Calculated properties

1. VPdAu (Imm2), (013) surface: DFT (LDA) surface energy 2.29 J/m²
2. MnCo2Ga4 (P4/mmm): PBEsol+DMFT at 600 K with a fixed double counting, paramagnetic paramagnet's gap by DMFT 0.0 eV, largest instantaneous local moment along one axis by DMFT 2.80 μB, lasting local moment by DMFT 2.27 μB